DFT results

formula & space group & method & result \\
\hline
AgAlSeS & I2$_1$2$_1$2$_1$ & PET-OMAD-S (machine-learned potential) & highest zone-centre vibration of the computed cell 417.1 cm⁻¹; energy of mixing from AgAlSe2 and AgAlS2 in the I-42d structure 4.134 meV/atom \\
BaIrCoB$_2$ (barium iridium cobalt boride) & I-4m2 & MACE-MPA-0 (machine-learned potential) & highest zone-centre vibration of the computed cell 696.0 cm⁻¹ \\
ZnC$_4$H$_4$Se$_2$S$_2$ & C2 & r2SCAN & highest zone-centre vibration of the computed cell 3073 cm⁻¹; energy of mixing from ZnC4H4S4 and ZnC4H4Se4 in the C2 structure 2.567 meV/atom \\
Na$_2$SrSe$_2$ (sodium strontium selenide) & P-3m1 & r2SCAN & highest zone-centre vibration of the computed cell 223.1 cm⁻¹ \\
ordered BaZr$_{0.5}$Ti$_{0.5}$O$_3$ & Fm-3m & PBEsol & highest zone-centre vibration of the computed cell 778.9 cm⁻¹ \\
ordered Cd$_{0.5}$Zn$_{0.5}$Te & I-42d & PBEsol & highest zone-centre vibration of the computed cell 180.9 cm⁻¹ \\
Fe3Co2Pd & P2/m & PET-OMat-S (machine-learned potential) & highest zone-centre vibration of the computed cell 278.7 cm⁻¹ \\
gallium(III) telluride (Ga$_2$Te$_3$) & Cc & PBEsol & highest zone-centre vibration of the computed cell 228.0 cm⁻¹ \\
V-Ti compound V$_3$Ti & Cmmm & PET-OMat-S (machine-learned potential) & highest zone-centre vibration of the computed cell 233.7 cm⁻¹ \\
CuAuF$_4$ (copper gold fluoride) & C2/m & r²SCAN+D3(BJ) & highest zone-centre vibration of the computed cell 525.5 cm⁻¹ \\
beryllium sulfide (BeS) & P4/nmm & HSE06+D3 & highest zone-centre vibration of the computed cell 713.7 cm⁻¹ \\
In$_2$SiGeO$_7$ & Imma & r2SCAN & highest zone-centre vibration of the computed cell 869.6 cm⁻¹ \\